We ran r2SCAN on Ga2InSc2N5 (space group I4mm) and found that its photon energy at which the absorption coefficient reaches 10 μm⁻¹ is 3.241 eV, its reflectance (589 nm) is 26.86 %, its real part of the complex refractive index at 589 nm is 3.139, its real part of the complex refractive index at 193 nm is 2.440 and its extinction coefficient at 193 nm is 2.075.
We ran GAM on C6Br4O6Ru2 (space group C2/m) (remark: doubtful) and found that its hole conductivity effective mass (directional harmonic mean) is 5.859 m_0.
We ran rev-vdW-DF2 on TiZrSe2S2 (space group P2/m) (+1.5% equibiaxial strain in (100), other strain components zero) and found that its density of electronic states g(E) within roughly 0.2 eV on either side of the Fermi level is 0.116 states/eV per atom, its energy difference ΔE with respect to the unstrained lattice is 3.875 meV/atom and its direction-averaged in-plane stress σip (positive for tension) is 2.066 GPa.
When CrGeF4 (space group C2/c) is calculated with PBEsol+DMFT (remark: not the ground state), the maximum PM-phase persistent d-shell moment is 3.933 μ_B and the maximum instantaneous local moment of a d shell is 3.959 μ_B.
When Cu3La3Sb4 (space group I-43d) (at 6 gigapascals) is calculated with HSE06, the theoretical energy band gap is 0.47 eV.
We ran r2SCAN on SnMg4SiO8 (space group P3m1) (uniaxial [1-100] strain of -2%) and found that its hole conductivity effective mass (directional harmonic mean) is 3.935 m_0, its energy difference ΔE with respect to the unstrained lattice is 1.702 meV/atom and its uniaxial stress (+ tensile, − compressive) is -2.507 GPa.
We ran HSE06 on CuZrMg2 (space group P4/mmm) and found that its density of electronic states g(E) within roughly 0.2 eV on either side of the Fermi level is 0.524 states/eV per atom and its average electron speed at the Fermi level is 7.092 10⁵ m/s.
When Cu2HgSnS4 (space group I-42m) is calculated with PBEsol, the volume per atom is 21.0 Å^3/atom.
We ran MACE-MPA-0 (machine-learned potential) on ZrFeSi (space group P4/nmm) (on the lattice of LuFeSi) and found that its elastic stiffness c44 is 57.12 GPa, its Poisson's ratio (Hill) is 0.231, its polycrystalline longitudinal elastic wave velocity vl is 4.950 km/s, its polycrystalline shear wave velocity is 2.928 km/s and its Debye temperature ΘD from the average sound velocity is 376.1 K.
We ran DD-RSH-CAM on ScCsS2 (space group P63/mmc) (at 2 gigapascals) and found that its theoretical Eg (direct) is 4.186 eV.
We ran PBEsol on FeCaSi2 (space group Cmcm) and found that its volume per atom is 16.6 Å^3/atom.
When ZrHf3C2 (space group Pm) is calculated with vdW-DF (remark: doubtful: it includes the strain energy of another functional's geometry), the energy relative to the ordered R-3m structure is 0.245 meV/atom.